First-principles data

CdHg3Se4 in Pmn2_1, I atom occupying a Se lattice site (I_{Se}) (site 1 of 3), 1 out of 16; HSE06; computed max. energy gap near EF 0.263 eV; computed energy separation between the highest filled and lowest empty states 0.000 eV
Nb2MoRu4Ag in P4/mmm, Cu substituting for Ag, 1 in 4; SG4; density of states within about 0.4 eV of the Fermi energy 0.740 states/eV per atom